Simulation summary

With r2SCAN+D3(BJ)-ATM, we obtain for ordered CaCdSi₀.₅Ge₀.₅ [Imma, No. 74] an enthalpy of mixing ΔH_mix from the P4/nmm end members CaCdGe and CaCdSi of 0.133 meV per atom.
With r2SCAN+D3(BJ)-ATM, we obtain for Ca4Cd4Si3Ge [I4mm] an enthalpy of mixing ΔH_mix from the P4/nmm end members CaCdGe and CaCdSi of 0.058 meV per atom.